Simulation summary

| crystal | space group | system | method | remark | EA [eV] | experiment |
|---|---|---|---|---|---|---|
| SnGeBi4Se4Te4 | - | neutral Se vacancy (site 1 of 4) in a sheet, 28-atom cell | PBEsol | doubtful | 4.72 | - |
| low quartz (SiO₂) | - | (10-10)-oriented surface, 7.1 Å film | PBEsol | doubtful: the cell's symmetry or starting geometry may have kept it from a lower structure | 5.30 | SiO2 (phase not stated): electron affinity = 0.9 eV |
| CsPbBr₃ (100) surface | No. 140 | 11.9 Å film | LDA | - | 3.85 | - |
| TlGaTe₂ (101) surface | No. 140 | 10.5 Å film | LAK | - | 3.95 | - |
| AlSe | No. 12 | two-dimensional crystal, 2 layers | rev-vdW-DF2 | - | 3.72 | - |
| Al8Te2Se3S3 | Cm | sheet, 1 layer | SCAN | doubtful | 3.76 | - |
| GaAl₂P₂As (010) surface | No. 44 | 9.8 Å film | PBEsol | - | 4.67 | - |
| Ga₂NP (11-20) surface | No. 156 | 7.0 Å film | PBE | - | 4.16 | - |
| zinc blende GaAs (110) surface | - | 12.2 Å film | PBE | - | 4.04 | electron affinity = 4.07 eV (single crystal, (110) face, photoelectric threshold minus gap) |
| LaAgOS (100) surface | No. 129 | 4.0 Å film | PBE+D3(BJ) | - | 3.34 | - |
| Pb2SSe | P4/mmm | (110) surface, 6.0 Å film | PW91 | - | 3.06 | - |
| Si₂N₂O (010) surface | No. 36 | 5.5 Å film | PBEsol | - | 3.77 | - |
| HfZrO4 | Pc | (010) surface, 5.1 Å film | PBE | - | 3.83 | - |
| AlBN₂ (010) surface | No. 8 | 5.4 Å film | PBEsol | - | 2.98 | - |
| CNH₆F | No. 160 | two-dimensional crystal, 2 layers | LDA | doubtful | 5.09 | - |
| TiSiC₂ (11-20) surface | No. 160 | 9.6 Å film | WC | - | 3.51 | - |